Simulation summary

When an O atom (bonded to 1 Ga and 2 Zn; to 1 Ga and 3 Zn without the defect; 3.77 Å from the defect) at interstitial H (charge -1; as a hydroxyl; nearest metals Zn at 2.4 Å, Zn at 2.4 Å, Zn at 2.4 Å, Zn at 2.7 Å and Ga at 2.9 Å) in non-crystalline Ga-Zn oxide of metal composition Ga:Zn = 1:2 is calculated with r2SCAN (remark: such values missed their lab check; a learned potential made the glass; it may ionize in a larger cell; metals trap two of the electrons, and in HSE06 such forms are almost never as stable as charge +1; includes a lasting rearrangement of the glass), the ¹⁷O C_Q is 3.41 MHz and the EFG asymmetry parameter η is 0.48.
When an O atom (bonded to 3 In and 1 Ga at 1.90 to 2.34 Å) in non-crystalline In-Ga oxide of metal composition In:Ga = 3:1 (defect-free, quenched sample 6) is calculated with r2SCAN (remark: such values missed their lab check; a learned potential made the glass), the ¹⁷O C_Q is 1.93 MHz and the EFG asymmetry parameter η is 0.64.
When an O atom (bonded to 3 Ga and 1 Zn at 1.85 to 2.17 Å) in In-Ga-Zn oxide (amorphous, 1:4:1 metal atomic ratio) (defect-free, quenched sample 7) is calculated with r2SCAN (remark: such values missed their lab check; a learned potential made the glass), the ¹⁷O C_Q is -2.39 MHz and the EFG asymmetry parameter η is 0.47.
When an O atom (of a hydroxyl; neighbours Zn at 2.01 Å (which has 5 O), Zn at 2.01 Å (4 O), Zn at 2.02 Å (4 O); H at 0.971 Å; 0.97 Å from the defect) at interstitial H (charge +1; as a hydroxyl; nearest metals Zn at 2.2 Å, Zn at 2.4 Å, Zn at 2.4 Å, Zn at 2.5 Å and Zn at 3.2 Å) in amorphous In-Ga-Zn oxide (In:Ga:Zn = 2:1:3) is calculated with r2SCAN (remark: such values missed their lab check; a learned potential made the glass; includes a lasting rearrangement of the glass), the ¹⁷O C_Q is -5.40 MHz and the EFG asymmetry parameter η is 0.25.